crystal & symmetry & theory & remark & enthalpy of mixing ΔH_mix from the C2/c end members HgO and CdO [meV atom⁻¹] \\
\hline
Cd2HgO3 & Cc, no. 9 & r2SCAN+D4 & doubtful: it includes the strain energy of another functional's geometry & 29.15 \\